Q: What does PBEsol on r²SCAN+rVV10 geometries give for a shorted capacitor of wurtzite Al0.67Sc0.33N (0001) on Pt(111) and under W-ended WN(0001) (8 cation planes thick, ordered alloy with zigzag chains of the rarer cation, fcc Pt and NiAs-type WN strained to fit the film, abrupt single-domain model, polarized away from the top interface) (remark: not checked against measurements)?
A: The electric field in the film perpendicular to the interfaces (positive in the polarisation direction) is 7.8 MV/cm.

Task: estimate the LDA on r²SCAN+rVV10 geometries result for a shorted capacitor of polar (Pca21) ZrO2 (001) between Au(111) electrodes (8 cation planes thick, fcc Au strained to fit the film, abrupt single-domain model, polarization counted from cubic fluorite) (remark: not checked against measurements; an electrode reconstructed).
Answer: electric field in the film perpendicular to the interfaces (positive in the polarisation direction) 0.9 MV/cm

Task: estimate the ωB97X-D3(BJ) result for the ligand-exchange pathway from NbHF₄ + BH₃ to NbH₂F₃ + BH₂F in the gas phase.
Answer: distance between the Nb and F atoms of the reacting bond in the first reactant 1.86 Å, first-reactant Mayer bond order for the Nb–F bond that undergoes reaction 0.95, Hirshfeld atomic charge on niobium in reactant 1 1.05 e, length of the reacting B–H bond in the second reactant 1.20 Å, Mayer bond order in reactant 2 of the B–H bond involved in the reaction 0.98 and net atomic charge of B in the second reactant from Hirshfeld analysis 0.18 e

Task: estimate the DLPNO-CCSD(T)/CBS//B3LYP-D4 plus ωB97M-V/SMD solvation result for HCl-mediated Al–N bond scission in the AlN model cluster Al(OH)₂(H₂O)-NHAl(OH)₂(H₂O) in water (3 additional explicit water molecules, 1 M preassociated etchant, direct pathway without adduct formation) (remark: this method missed its lab check; the metal has fewer neighbors than in many solids, so may react far more easily than its film; the metal may hold too few waters; ωB97M-V's barriers on metals are below measured ones; forms with a further bridge, which can be much lower, were left out).
Answer: Gibbs free energy barrier at 25 °C (largest rise from the reactants or any preceding minimum) 62.0 kJ mol⁻¹ and log10 of the Eyring rate constant per bond (s⁻¹) at 25 °C and 1 M preassociated etchant 1.9

Q: What does r²SCAN ΔSCF on r²SCAN+rVV10 geometries give for a C atom (bonded to 3 H and C; one of 2 alike) of intact adsorbed Hf(MeCp)2Me(OMe) on HfO₂(-111) (monoclinic, hydroxylated, 2.3 terminal OH nm⁻² + 2.3 bridging OH nm⁻²) (adsorption density 0.76 nm⁻²) (remark: not checked against measurements)?
A: The initial-state part of the C 1s shift (relative to C bonded to 3 H and C in gaseous Hf(MeCp)2Me(OMe)) is 0.40 eV.

Q: What does HSE06-D3(BJ)//r²SCAN+rVV10 give for the ligand transfer F* + Si(CH3)3(NMe2) → NMe2* + SiF(CH3)3, which hands NMe2 to a top Hf atom (originally bonded to 6 F) on HfF₄(100) (A = 1.52 nm² per surface cell) (remark: not checked against measurements)?
A: The E_ads before reaction (negative = bound) is -1.64 eV, the ΔE_rxn (separated reactants → separated products) is -0.34 eV, the reaction energy to the adsorbed products, referenced to the separated reactants, excluding desorption is -1.10 eV and the energy to desorb the gaseous product is 0.76 eV.

Q: What does DFT-PBEsol give for randomly distributed substitutional Cl on W sites in W in Im-3m, No. 229 (3.0 defects per 100 lattice sites)?
A: The DOS at EF is 0.43 states/(eV atom).

Q: What does harmonic transition-state theory on RPBE//rev-vdW-DF2 give for CH₃OH* dissociation to CH₃O* + H* on O/Ru(0001) with 5.9 O atoms/nm² (lateral cell area: 1.02 nm²) (remark: any barrier to entering the layer is left out)?
A: The log10 of the probability of reaction per impinging gas molecule at 300 °C, provided the layer does not block it is -9.7.

Task: estimate the DFT-r2SCAN result for a Zn atom (bonded to 3 O; to 4 O without the defect; 2.72 Å from the defect) at an O vacancy (charge +2; the missing O was bonded to 3 Ga and 1 Zn; nearest metals Ga at 2.4 Å, Ga at 2.4 Å, Ga at 2.5 Å, Zn at 2.7 Å and Zn at 3.0 Å) in amorphous Ga-Zn-O with Ga:Zn = 2:1 (remark: such values missed their lab check; a learned potential made the glass; includes a lasting rearrangement of the glass).
Answer: nuclear quadrupole coupling constant C_Q of ⁶⁷Zn 59.7 MHz and EFG tensor asymmetry 0.08

Q: What does r²SCAN+rVV10 give for the reaction O-Mg(C5H5)* + O3 → O-Mg(C5H5O3)* (oxidant's insertion; following O-H* + MgCp2 → O-Mg(C5H5)* + CpH; the grafted Mg is bonded to one O and one OH of the surface) on α-cristobalite SiO2(101) with 4.9 single silanols per nm² (1.63 nm² cell) (remark: other bonds change too)?
A: The change in the product's energy relative to the separated reactants on including ZPE is 0.13 eV.

Q: What does DFT-r2SCAN give for an O atom (bonded to 2 In and 2 Zn; 3.35 Å from the defect) at interstitial H (charge -1; as a hydroxyl; nearest metals Zn at 2.3 Å, Zn at 2.3 Å, Zn at 2.6 Å, Zn at 2.7 Å and In at 2.8 Å) in amorphous mixed oxide of indium, gallium and zinc in the atomic proportions 1:3:6 (remark: such values missed their lab check; a learned potential made the glass; metals trap two of the electrons, and in HSE06 such forms are almost never as stable as charge +1)?
A: The ¹⁷O quadrupolar coupling constant C_Q is -1.86 MHz and the EFG tensor asymmetry is 0.44.

Q: What does r²SCAN molecular dynamics give for the recoil ejection of Cl from the surface of (100) silicon substrate, originally bare with buckled dimers in a p(2×2) pattern, that has taken up 6.8 × 10¹⁴ HCl/cm² (kick along the outward normal to the Cl atom, which has 1 Cl-Si bond to the surface and is outermost, 1.18 nm² cell at 0 K, one trajectory after a recoil of 4.811 eV, the departing fragment being the kicked atoms with any ligands that hung on them, less any that have broken away)?
A: The sum of the atomic-sphere magnetic moments of the departing fragment at 10.19 fs is 0.00 μ_B, the sum of the atomic-sphere magnetic moments of the departing fragment at 22.07 fs is 0.00 μ_B, the sum of the atomic-sphere magnetic moments of the departing fragment at 35.23 fs is 0.00 μ_B, the sum of the atomic-sphere magnetic moments of the departing fragment at 57.23 fs is 0.00 μ_B, the sum of the atomic-sphere magnetic moments of the departing fragment at 116.63 fs is 0.06 μ_B and the sum of the atomic-sphere magnetic moments of the departing fragment at 233.23 fs is 0.08 μ_B.

Q: What does RPBE//rev-vdW-DF2 give for nitrogen atom adsorbed on Al/Ni-terminated NiAl (110) at an Al(CH₃) precoverage of 7.5 per nm² (lateral cell area: 0.94 nm²) (remark: the same calculation in rev-vdW-DF2 missed its lab check on clean surfaces)?
A: The E_form using NH₃ gas and H₂ gas as references is 1.70 eV and the ΔE_ads relative to the clean surface (positive = weaker adsorption) is 0.76 eV.

Task: estimate the r²SCAN+rVV10 result for the reaction Sn-O + HBr → Sn-Br + H-O of one molecule with one Sn-O bond in amorphous SnO2 (at one 2.04 Å bond picked for a low transition state, with the attacked Sn bonded to 6 O, and the leaving O to 3 Sn at angles of 100° and 121° to the bond) (remark: this method missed its lab check on reaction energies; a learned potential made the glass; other bonds change too; the search is unsure in glasses with a metal; the molecule splits at another bond first; the attacked bond doesn't fully break).
Answer: Gibbs free energy of reaction at 25 °C with each gas at 1 bar 1.06 eV, Gibbs free energy of reaction at 400 °C with each gas at 1 bar 1.69 eV and Gibbs free energy of reaction at 900 °C with each gas at 1 bar 2.51 eV

Q: What does DFT-PBEsol give for Sc-V co-doped Pbcn Hf₀.₅Zr₀.₅O₂ (9.38 cat.% Sc, 9.38 cat.% V) (fully relaxed, single Hf₁₃Zr₁₃Sc₃V₃O₆₄ SQS) (remark: not checked against measurements)?
A: The energy difference from the polar Pca2_1 phase, E − E(Pca2_1) is 41.8 meV per formula unit.

Q: What does PBEsol on r²SCAN geometries give for vacancy-assisted indium migration in Ti₂AlN in P6₃/mmc, No. 194 (substitutional on the Al site, paired with V_Al) (remark: the same calculation in r2SCAN missed its lab check)?
A: The extrinsic diffusion activation energy (fixed vacancy concentration) is 0.61 eV.

Q: What does DFT-HSE06 give for an As atom (bonded to 1 As at 2.48 Å, 2 Ga at 2.49 to 2.52 Å and 1 Al at 2.77 Å; 0.0 Å from the defect's centre; 1.0 Å into the GaAs from the interface) at an As dangling bond (backed by two Ga and one Al) (charge +1; 1.0 Å into the GaAs from the interface) in a stack of Al₂O₃ on arsenic-terminated (001) GaAs (remark: one small model of the interface)?
A: The ground-state intrinsic atomic orbital charge q_IAO of As is -0.08 e.

Task: estimate the RPBE//rev-vdW-DF2 result for the reaction Rh(C2H4)2(acac)* → Rh(C2H4)(acac)* + C2H4* on Rh(111) precovered with 1.3 acac per nm² (1.57 nm² cell, acac: acetylacetonate) (remark: DFT didn't follow the whole path; the reactant is unbound in this method, so this means little).
Answer: energy barrier for the surface reaction from the adsorbed initial state 0.58 eV

Q: What does PBEsol ΔSCF on r²SCAN geometries give for hydrogen at an interstitial site paired with hydrogen at an interstitial site (Hᵢ–Hᵢ) in hexagonal GeO₂ (charge 0, atom: Ge with 4 O at 1.74 to 1.75 Å, 3.4 Å from the defect) (remark: such values missed their lab check)?
A: The Ge 2p core-level shift (CLS) referenced to the ideal bulk crystal is -0.04 eV.

Q: What does LAK on r²SCAN geometries give for an In atom (with a share of the trapped electrons; neighbours O at 2.17, 2.18, 2.19 and 2.20 Å; H at 2.41 Å; nearest metal Ga at 2.71 Å; 2.07 Å from the defect) at an O vacancy with one H 2.3 Å away (charge -1; as H on metal; the missing O was bonded to 3 In and 1 Ga; the metals nearest to the vacant site are Ga at 1.8 Å, In at 2.1 Å, In at 2.3 Å, In at 2.7 Å and Zn at 3.0 Å) in amorphous mixed oxide of indium, gallium and zinc in the atomic proportions 3:1:2 (remark: such values missed their lab check, which had only other elements; a learned potential made the glass; the structure isn't a minimum in HSE06; it may ionize in a larger cell; metals trap two of the electrons, and in HSE06 such forms are almost never as stable as charge +1)?
A: The quadrupole coupling constant C_Q of ¹¹⁵In is 215 MHz and the EFG tensor asymmetry is 0.78.

Task: estimate the DFT-r2SCAN result for a Zn atom (bonded to 3 O; to 4 O without the defect; 1.99 Å from the defect) at an O vacancy with one H 2.8 Å away (charge -1; as H on metal; the missing O was bonded to 3 In; the metals nearest to the vacant site are In at 1.4 Å, Zn at 2.0 Å, Zn at 2.4 Å, In at 2.5 Å and Zn at 3.2 Å) in amorphous In-Zn-O with In:Zn = 2:1 (remark: such values missed their lab check; a learned potential made the glass; the structure isn't a minimum in HSE06; it may ionize in a larger cell; metals trap two of the electrons, and in HSE06 such forms are almost never as stable as charge +1).
Answer: nuclear quadrupole coupling constant C_Q of ⁶⁷Zn 19.8 MHz and EFG tensor asymmetry 0.67

Q: What does PBEsol on rescaled r²SCAN geometries give for (01-12) cleavage through a layer of interstitial H in Al₂O₃ in R-3c, No. 167 (structure type: corundum, Γ_H = 4.1 nm⁻² (1 per primitive planar cell), cell charge q = 0, atomic layer spacing at the cut 1.35 Å, O/O termination) (remark: not checked against measurements; may depend on the slab's thickness)?
A: The relaxed ΔW_sep per H atom (bulk-to-surface E_seg, negative if embrittling) is -1.96 eV, the relative change in relaxed work of separation with respect to the pure crystal is -34.7 % and the Griffith work of fracture after relaxation (both fracture surfaces together) is 2.40 J/m2.

Q: What does harmonic transition-state theory on rev-vdW-DF2 give for the reaction SiH3CH3* → SiH2CH3* + H* on Si-terminated NiSi2(111) precovered with 9.5 Cl per nm² (1.15 nm² cell) (remark: this method missed its lab check on clean surfaces' barriers; the surface itself rearranges; the layer rearranges into a higher form than its reference, and a lower one may exist)?
A: The base-10 logarithm of the forward reaction rate constant in s⁻¹ at 200 °C is -6.4, the base-10 logarithm of the forward reaction rate constant in s⁻¹ at 300 °C is -3.3, the base-10 logarithm of the forward reaction rate constant in s⁻¹ at 400 °C is -1.2, the lg(k_rev/s⁻¹) at 300 °C, site-normalised, unit coverages is 5.0 and the log10 of the probability of reaction per impinging gas molecule at 300 °C, provided the layer does not block it is -16.3.

Q: What does rev-vdW-DF2 give for *SiCl₂OH → *SiClOH + *Cl on Mo₅Si₃(110) (Si-terminated) (remark: not checked against measurements)?
A: The energy change of the surface reaction, each species adsorbed on its own is -0.48 eV.

Q: What does HSE06 on r²SCAN geometries give for a Ga atom (bonded to 4 O at 1.83 to 1.86 Å) (the lower in coupling of 2 such) in amorphous Ga-Zn oxide (Ga:Zn = 1:1) (defect-free, quenched sample 6) (remark: such values missed their lab check; a learned potential made the glass)?
A: The C_Q (e²qQ/h) of ⁷¹Ga is -9.1 MHz.

Q: What does PBEsol (partly with r²SCAN force constants) + T-matrix give for beryllium substituting for gallium (Be_Ga) in beta-Ga₂O₃ (tetrahedrally coordinated Ga site, charge state -1) (remark: not checked against measurements; the defect's scattering is probably a little low; a charged defect's resonance can depend on the cell's size; the change in the bonds probably reaches beyond the atoms calculated)?
A: The lowest-lying phonon scattering resonance frequency, phase-shift derived, sharp or broad is 5.5 THz.

Q: What does rev-vdW-DF2 give for the band of the O-H stretch of OH bonded to three La (the lower in wavenumber of 2 such; one mode per cell) at the reacting site before the step O-H* + MoO2Cl2 → O-MoO2Cl* + HCl on hydroxylated hexagonal La₂O₃(0001) with 10.0 × 10¹⁴ OH per cm² (A_cell = 1.2 nm²) (remark: such values missed their lab check in r2SCAN+rVV10; one of several forms of this termination)?
A: The harmonic vibrational frequency is 3639 cm^-1.

Task: estimate the DFT-r2SCAN result for cadmium substituting for silicon (Cd_Si) in zircon (ZrSiO₄) (remark: this charge state isn't settled).
Answer: Q_Bader(Cd), q = +3 1.28 e

Q: What does DFT (LDA) give for a rutile TiO₂ supercell of 16 formula units with 3 Ti replaced by B and another 1 B added interstitially (configuration: lowest energy found, geometry: stress-free, space group: P1, axes: ideal rutile with a ≤ b, single domain, 0 K, fixed strain) (remark: the same calculation in r2SCAN+rVV10 missed its lab check; the rutile cell can't hold a distortion that may lower it; the cell is polar, so this may be a frozen ferroelectric's response; undoped rutile TiO2 comes out much too soft)?
A: The minimum eigenvalue of the total (electronic + ionic) dielectric tensor is 42.2, the principal static dielectric constant ε2 (ε1 ≤ ε2 ≤ ε3) is 49.5 and the static relative permittivity εr (maximum principal value) is 75.8.

Q: What does TASK give for a silicon monovacancy near the interface of Si₄O₅N₂ with the (001) face of silicon (d = 1.0 Å into Si from interface 1, site coordinated by 1 O and 3 Si atoms) (remark: one site in one model; a nearby site is lower; a lower state of another sort isn't counted; the same calculation in HSE06 missed its lab check)?
A: The effective correlation energy U_eff at charge state 0 is 0.97 eV.

Task: estimate the r²SCAN+rVV10 result for the band of the symmetric Mo-O stretch of O bonded to Mo and two Zr (mixed with the skeletal bend at Zr bonded to seven O; skeletal bend at Zr bonded to six O; one mode per cell) at the reacting site after the step O-H* + MoO2Cl2 → O-MoO2Cl* + HCl on hydroxylated monoclinic ZrO2(001), with 7.5 bridging OH per nm² (1.1 nm² cell) (remark: not checked against measurements; the product may have lower forms; less sure, as it couples to atoms that were held).
Answer: absolute IR intensity A per cell (E-field perpendicular to the surface) 88 km/mol

Task: estimate the DFT-HSE06 result for magnesium at an interstitial site (Mgᵢ) in ordered Ga₀.₂₅Al₀.₇₅P in P-43m, No. 215 (atomically ordered alloy, each species in equilibrium with its pure elemental phase) (remark: a lower state may be missing; not checked against measurements).
Answer: ΔHf (EF = E_VBM + Eg/2) 1.26 eV, stable charge state q at midgap EF 2 e, E_form at the VBM (q = +2) -1.05 eV and E_form at the VBM (q = 0) 2.55 eV